r2SCAN, with a core hole run on TlBi₂Se₄ in R3̄m, element: Bi finished: mean Bi 4f7/2 BE (with core hole) = 157.35 eV, maximum Bi 4f7/2 BE difference between sites = 0.00 eV